Simulation summary

| compound | system | method | remark | minimum Co-Mo distance between adsorbate Co and surface Mo [Å] |
|---|---|---|---|---|
| dicobalt hexacarbonyl tert-butylacetylene adsorbed on bare Mo(110) | coverage 0.65 per nm², intact | rev-vdW-DF2 | partly dissociated, with a bond stretched by over 18% | 2.49 |